Formula & Symmetry & System & Method & Shortest phosphorus-copper distance [Å] & Distance of the phosphorus atom from its nominal lattice position [Å] \\
\hline
Cu & Fm-3m & Ta-P pair (Ta on Cu's site and P on Cu's site), 108-site supercell, 2.52 Å apart, on lattice sites 2.53 Å apart, sharing 4 host neighbours & r2SCAN meta-GGA & 2.41 & 0.11 \\